Calculated properties

AgSb₅Sn₄ (I4/mmm), (100)-oriented surface, 8.5 Å film by DFT (PBEsol) (remark: doubtful: this method may have relaxed the cell to another structure than the given one) → N(E) within ~0.2 eV of EF 0.397 states/eV per atom
TiPt8 (I4/mmm) by HSE06 hybrid DFT → theoretical band gap 0.0 eV